Calculated properties

Q: What does r2SCAN+rVV10 with HSE06 band edges give for Te(101̄0) with an Ag(111) overlayer (remark: this method failed a lab check: a barrier's change between two metals on one substrate)?
A: The n-SBH is 0.13 eV and the p-SBH is 0.28 eV.

Q: What does r2SCAN+rVV10 with HSE06 band edges give for CaCN₂(011̄2) with an ErAs(100) overlayer (remark: this method failed a lab check: a barrier's change between two metals on one substrate; 4f levels left out)?
A: The n-SBH is 2.15 eV and the p-SBH is 2.70 eV.

Q: What does r2SCAN+rVV10 with HSE06 band edges give for Fm-3m YSb(100) on Imma Zn2SnO4(001) [spinel (100)] (remark: this method failed a lab check: a barrier's change between two metals on one substrate)?
A: The n-SBH is 0.10 eV and the p-SBH is 2.71 eV.

Task: estimate the r2SCAN with HSE06 band edges result for AuCu on Ge(111) (remark: this method failed its lab check).
Answer: n-SBH 0.72 eV and p-SBH -0.07 eV

Task: estimate the r2SCAN with HSE06 band edges result for VN in contact with BeTe(110) (remark: this method failed a lab check: a barrier's change between two contacts on one III–V crystal; this method failed a lab check: a barrier's change between two nitrides or other such compounds on Si or Ge).
Answer: n-SBH 1.95 eV and p-SBH 0.46 eV

Q: What does r2SCAN with HSE06 band edges give for LaTe in contact with AlGaN₂(0001) (remark: this method failed its lab check)?
A: The n-SBH is 0.18 eV and the p-SBH is 4.00 eV.

Task: estimate the r2SCAN with HSE06 band edges result for Zr₂Cu in contact with AlGaAs₂(110) (remark: this method failed its lab check).
Answer: n-SBH 0.63 eV and p-SBH 1.11 eV

Q: What does r2SCAN+rVV10 with HSE06 band edges give for Y₂O₃(110) with an YMg(110) overlayer (remark: this method failed a lab check: a barrier's change between two metals on one substrate)?
A: The n-SBH is 0.91 eV and the p-SBH is 4.77 eV.